{"compound": "In4Se3S", "space_group": "Cm", "system": "temperature: 900, bands: hse06, carriers: electrons, doping: 19", "method": "AMSET without the carriers' screening of phonons (r2SCAN's bands fitted to HSE06's, with spin-orbit coupling)", "ratio of POP to total scattering rate for electrons in the pristine crystal at T = 900 K [%]": 93, "inverse electron lifetime due to polar phonons in the impurity-free crystal at 900 K [per ps]": 85.8, "Seebeck coefficient calculated with AMSET at 900 K and an electron concentration of 10¹⁹ cm⁻³ [μV/K]": -206}